[HSE06+rVV10 on r2SCAN+rVV10 geometries] one Au atom on free-standing pristine monolayer 1H-MoSe2, where it lands, in a periodic sheet of 81 atoms: HOMO level, with the atom-side vacuum level as zero = -5.14 eV, LUMO energy referenced to vacuum at the atom-bearing face = -4.35 eV
[DFT-r2SCAN] amorphous oxide with a metal composition of In:Ga:Zn = 1:2:1, Ga atom (bonded to 4 O; 3.64 Å from the defect) at interstitial H (charge +1; as a hydroxyl; nearest metals In at 2.7 Å, Ga at 2.9 Å, In at 2.9 Å, Ga at 3.2 Å and Ga at 3.3 Å) (remark: such values missed their lab check; a learned potential made the glass; includes a lasting rearrangement of the glass): quadrupole interaction constant C_Q of the ⁷¹Ga nucleus = -20.5 MHz, asymmetry parameter η of the electric field gradient tensor = 0.45
[scalar-relativistic r2SCAN] an isolated pair of neutral Cl and Os atoms, lowest electronic state found, classical scattering by the repulsive part of the potential, Cl striking Os at rest, by laboratory energy (remark: not checked against measurements): elastic stopping cross section at 119 eV = 127 eV Å², elastic stopping cross section at 356 eV = 242 eV Å², elastic stopping cross section at 1186 eV = 439 eV Å², elastic stopping cross section at 3559 eV = 678 eV Å²
[RPBE//rev-vdW-DF2] the reaction SiBr2* → SiBr* + Br* on Si-terminated C54-TiSi2(111): activation energy (E_a) relative to the adsorbed reactant state = 0.42 eV, apparent activation energy relative to the gas-phase reactant = -0.84 eV
[DFT-r2SCAN] amorphous In-Ga-Zn oxide (In:Ga:Zn = 2:1:3), In atom (bonded to 6 O; to 5 O without the defect; 3.23 Å from the defect) at interstitial H (charge +1; as a hydroxyl; nearest metals Zn at 2.4 Å, Zn at 2.4 Å, In at 2.7 Å, In at 2.8 Å and In at 2.8 Å) (remark: not checked against measurements; a learned potential made the glass; without the cell's charged background, about 0.2 eV higher per unit of positive charge; with the core hole its sign may differ): In 1s binding energy shift without final-state effects, relative to the In average in the defect-free film = -0.08 eV, In 1s BE shift (initial state only, same atom, defective minus pristine) = -0.01 eV
[DFT-PBEsol] θ-CuAl₂ with Ti substituted on Al sites at the (112)[11̄0] symmetric tilt grain boundary, one impurity atom per 0.83 nm² (remark: not checked against measurements; the fracture surfaces are metastable): Rice-Wang strengthening energy per solute atom (positive = strengthening, negative = embrittling), solute in its most stable site on either fracture surface = 0.27 eV
[HSE06 on r2SCAN+rVV10 geometries] layered hexagonal Al₀.₇₅Sc₀.₂₅N with Ti donors on 18.8% of the cation sublattice and compensating metal-site vacancies on 6.25% of it, flat layers imposed, cell and ions relaxed to zero stress, single Al₂₄Sc₁₂Ti₉N₄₈ SQS cell (remark: not checked against measurements): relative energy with respect to the wurtzite phase = 17.7 meV per formula unit
[DFT-r2SCAN] peroxide defect formed by hole self-trapping (charge state +2) in a-In₂O₃, localized within a few Å of an O site at the valence band maximum, originally coordinated by three In at 2.06, 2.10 and 2.12 Å (remark: a learned potential made the glass; not checked against measurements, and a related check on crystals missed; a single hole may be bound too weakly; one site in one model; includes a lasting rearrangement of the glass; the holes would rather be in the valence band): effective U of the defect = 0.24 eV
[scalar-relativistic Hartree-Fock] Al + K system (two neutral atoms in free space), lowest-lying state found, central collision (b = 0), energy in the centre-of-mass frame (remark: not checked against measurements): r_min(E = 1000 eV) = 0.4246 angstrom, r_min(E = 3000 eV) = 0.2597 angstrom
[DFT-r2SCAN] wurtzite GaN (P6₃mc), oxygen–vacancy defect pair (O_N–V_N), charge 0, atom: Ga with 2 N at 2.00 Å, 1 O at 2.20 Å and 1 Ga at 2.65 Å, 1.7 Å from the defect: ground-state partial charge on gallium from Bader analysis = 0.92 e, change in Ga Bader charge relative to the perfect crystal = -0.69 e
[transition-state theory on rev-vdW-DF2//r2SCAN+rVV10] bare Cu(111) surface, reaction MoO2Cl2 → MoO2Cl* + Cl*, surface cell area 0.88 nm², p = 10 Pa (remark: this method missed its lab check on sticking probabilities; the product can fall back, so it assumes a further step that takes 1 s): log10 of net reaction events per site per second at 150 °C, disregarding competing reactions = 0.9, log10 of net reaction events per site per second at 250 °C, disregarding competing reactions = -1.8, log10 of net reaction events per site per second at 350 °C, disregarding competing reactions = -3.6, log10 of net reaction events per site per second at 450 °C, disregarding competing reactions = -4.8
[scalar-relativistic PBE0] He + Ta system (two neutral atoms in free space), lowest-lying state found, central collision (b = 0), energy in the centre-of-mass frame (remark: not checked against measurements): r_min(E = 300 eV) = 0.4695 angstrom, r_min(E = 1000 eV) = 0.2962 angstrom, r_min(E = 3000 eV) = 0.1823 angstrom
[r2SCAN+rVV10] wurtzite AlN with silicon substituted on 6.25% of cation sites and a compensating cation-vacancy concentration of 2.08% of cation sites, zero stress, one Al₄₄Si₃N₄₈ special quasirandom structure (SQS), single-domain (remark: not checked against measurements): elastic constant C11 = 397 GPa, elastic constant C12 = 136 GPa, elastic constant C13 = 104 GPa, elastic constant C33 = 374 GPa, elastic constant C44 = 119 GPa
[r2SCAN+rVV10//rev-vdW-DF2] detachment of acac from BH in BHOC(CH₃)(CHC(CH₃)(O))* on Ir(211), with both fragments remaining adsorbed, acac: acetylacetonate (remark: not checked against measurements): ΔE_r (each adsorbed species calculated separately) = -0.54 eV
[DFT-r2SCAN] non-crystalline In-Zn oxide of metal composition In:Zn = 2:1, O atom (bonded to 2 In and 1 Zn at 1.93 to 2.24 Å), undefected host, quenched structure no. 2 (remark: such values missed their lab check; a learned potential made the glass): ¹⁷O quadrupolar coupling constant C_Q = 5.30 MHz, asymmetry parameter η of the electric field gradient tensor = 0.26
[PBEsol on HSE06 geometries] corundum (Al₂O₃), carbon–vacancy defect pair (C_O–V_O), charge +1, spin 1/2, about C1 symmetry, nucleus: Al with 4 O at 1.77 to 2.03 Å and 1 C at 1.87 Å, 1.87 Å from the atom with the most spin (remark: the isotropic part lacks core polarization): isotropic component of the aluminum-27 hyperfine interaction = -28.4 MHz, ²⁷Al dipolar hyperfine coupling b (A_∥ = a_iso + 2b) = 2.61 MHz
[r2SCAN+rVV10] H–Si(111) (one Si–H bond per surface Si), band of the Si-H stretch of SiH bonded to three Si (9 modes per cell), simulation cell of 1.2 nm²: harmonic wave number of the lowest-energy mode in the band = 2141 cm⁻¹, position of the band's highest-lying mode in the harmonic approximation = 2152 cm⁻¹
[HSE06 on r2SCAN geometries] amorphous InGaZnO4, O atom (neighbours Ga at 1.88 Å (which has 4 O), In at 2.06 Å (5 O), In at 2.10 Å (5 O); 2.52 Å from the defect) at an O vacancy holding one H (charge -1; as H on metal; the missing O was bonded to 1 In, 1 Ga and 1 Zn; nearest metals In at 1.9 Å, Ga at 2.1 Å, Zn at 2.1 Å, Ga at 2.8 Å and Ga at 3.2 Å) (remark: such values missed their lab check; a learned potential made the glass; it may ionize in a larger cell; metals trap two of the electrons, and in HSE06 such forms are almost never as stable as charge +1): ¹⁷O quadrupolar coupling constant C_Q = 5.16 MHz, asymmetry parameter η of the electric field gradient tensor = 0.25
[DFT (LDA)] polar orthorhombic (Pca21) ZrO2 with Y on 6.25% of the cation sites, compensating vacancies on 1.56% of the O sites and uncompensated vacancies on 3.12% of the O sites, stress-free, one quasi-random Zr30Y2O61 cell, uniform polarization reversal through the tetragonal structure (remark: not checked against measurements): transition-state energy for polarization switching, relative to the initial polar state = 46.4 meV per formula unit, energy offset of the reversed-polarization state from the starting state, without dopant migration = 32.9 meV per formula unit, ½ΔP on switching, c-axis component = 51.1 μC/cm²
[RPBE on rescaled rev-vdW-DF2 geometries] Ta_W in W(110) (site depth 2.2 Å) (remark: the same calculation in rev-vdW-DF2 missed its lab check on pure metals): Ta_W defect formation energy with chemical potentials from solid Ta and solid W = -0.45 eV, segregation energy ΔE_seg referenced to a like site 4.4 Å beneath the surface (negative values favour this site) = 0.03 eV
[HSE06 (partly with r2SCAN force constants) + T-matrix and Boltzmann transport] 4H-SiC, hydrogen at an interstitial site (Hᵢ), 4H, q = -1, n_def = 1×10²⁰ cm⁻³, without phonon-carrier scattering, isotropic average (remark: the same calculation in r2SCAN missed its lab check on dopants that give free carriers; the defect's scattering is probably a little low): phonon thermal conductivity k_ph at 300 K for a Casimir length of 20 nm = 27.5 W/mK, phonon thermal conductivity k_ph at 300 K for a Casimir length of 100 nm = 64.7 W/mK, phonon thermal conductivity k_ph at 300 K for a Casimir length of 1000 nm = 138 W/mK
[rev-vdW-DF2] Ni5P4 (P63mc): minimum Ni-Ni distance = 2.467 angstrom, d_min(Ni-P) = 2.160 angstrom, minimum P-P distance = 2.199 angstrom
[r2SCAN+rVV10] Ce-doped t-HfO₂ (P42/nmc, 6.25% Ce on cation sites), in-plane lattice fixed to the polar phase's (001) plane at +2% biaxial strain, most stable orientation of this phase, one Hf₃₀Ce₂O₆₄ special quasirandom structure (remark: the tetragonal cell is distorted, and is tetragonal only on average): CN_eff(Ce) = 6.6, d_mean(Ce), bond length = 2.249 angstrom, CN_eff(Hf) = 6.5, d_mean(Hf), bond length = 2.121 angstrom, CN_eff(O) = 3.3, d_mean(O), bond length = 2.130 angstrom
[binary-encounter-Bethe (BEB) theory on Hartree-Fock orbitals with an ωB97M-V threshold] gaseous Si(OH)2, name: dihydroxosilicon (remark: not checked against measurements): total electron impact ionisation cross-section at 10 eV = 0.0443 Å², total electron impact ionisation cross-section at 12 eV = 0.404 Å², total electron impact ionisation cross-section at 15 eV = 0.931 Å², total electron impact ionisation cross-section at 20 eV = 2.18 Å², total electron impact ionisation cross-section at 30 eV = 4.17 Å², total electron impact ionisation cross-section at 50 eV = 5.86 Å²